Relaxed structures from a DFT study of a free-standing (010) film of 6 cation layers cut from polar orthorhombic (Pca21) HfO2; polar axis c, with 2 × (O replaced by 2 F) on each face per 26 Å² cell

They can include metastable forms, forms that only their symmetry keeps from distorting, and reference structures, such as a clean host or a free molecule. Many lattices were held, and may come from another functional. Learned potentials proposed many of the starting structures, and made any amorphous part.

A film (8 F, 12 Hf and 20 O atoms), relaxed in r2SCAN+rVV10:
40
Lattice="5.0381 0 0 0 5.2247 0 0 0 29.1" pbc="T T F"
F 2.297 3.671 6.984
F 4.816 4.179 6.984
F 2.561 1.211 7.417
F 0.042 1.415 7.417
Hf 3.741 2.801 8.191
Hf 1.222 5.05 8.191
O 0.491 3.339 9.195
O 3.01 4.512 9.195
O 0.562 0.689 9.898
O 3.081 1.938 9.898
Hf 3.755 0.171 10.872
Hf 1.236 2.455 10.872
O 2.495 3.841 11.846
O 5.014 4.01 11.846
O 2.501 1.229 12.238
O 5.02 1.398 12.238
Hf 3.758 2.789 13.208
Hf 1.238 5.063 13.208
O 0.547 3.309 14.189
O 3.066 4.543 14.19
O 0.547 0.696 14.911
O 3.066 1.931 14.91
Hf 3.758 0.176 15.892
Hf 1.239 2.451 15.892
O 2.501 3.842 16.862
O 5.02 4.01 16.862
O 2.496 1.229 17.254
O 5.015 1.398 17.254
Hf 3.756 2.784 18.228
Hf 1.236 5.068 18.228
O 0.562 3.301 19.202
O 3.081 4.55 19.202
O 0.492 0.727 19.905
O 3.011 1.9 19.905
Hf 3.741 0.189 20.909
Hf 1.222 2.438 20.909
F 2.562 3.824 21.683
F 0.043 4.028 21.683
F 2.298 1.06 22.116
F 4.817 1.567 22.116
